DFT results

hexagonal Zr5Si3N (P63/mcm) / r2SCAN / Ep,mid/Ep,max of the three principal plasma energies: 0.65 / solar absorptance αs (flat surface): 50 % / visible light transmission (VLT) at 10 nm film thickness: 24 % / Q_LSP (−ε′/ε″) at 633 nm: 0.00 / optical reflectivity at a wavelength of 633 nm: 48 % / ΔR between polarizations at 633 nm: 3 points